| crystal | space group | functional | remark | result |
|---|---|---|---|---|
| TiN: the TiN(001) surface with 1 N and 4 O added, structure 9c9872 | - | Our DFT code (PBEsol) | - | energy from the start -4.32 eV |
| Ba-doped Ga22In14N36 layer with a thickness of 10 nm | - | VASP (PBE+U) | - | level above the valence edge 1.015 eV; barrier to electron capture 0.112 eV; log10 of the SRH lifetime -8.76 s; internal quantum efficiency at 1000 A/cm² 13.5 % |
| rhombohedral Nd4 O12 Ti3 | R-3, no. 148 | r2SCAN | 4f moments left out | net moment 0.00 μB per atom |
| ZnBe2N2 | R-3m | HSE06 | - | calculated band gap 1.72 eV |
| tetragonal Ba2 Li1 Si2 Y1 | P-4m2, no. 115 | r²SCAN+rVV10 | - | calculated band gap 0.00 eV |
| orthorhombic Au1 Mg1 Pt1 | Pnma, no. 62 | r2SCAN | - | density 14.20 g/cm³; energy above competing phases 53 meV/atom; cohesive energy 4.20 eV/atom; states at Fermi level 0.32 per eV per atom |
| orthorhombic As2 Pt1 Rb2 | Cmcm, no. 63 | r2SCAN | - | electronic permittivity by r2SCAN 7.40 |
| BaAl3 | I-4m2 | r2SCAN | the magnetic order is undecided | net moment 0.06 μB per atom |